## non-crystalline InGaZnO4, In atom (bonded to 6 O at 2.12 to 2.32 Å), defect-free quenched configuration #8
r²SCAN with semicore states results
remark: such values missed their lab check, which had only other elements; a learned potential made the glass
¹¹⁵In nuclear quadrupole coupling constant (C_Q): 107 MHz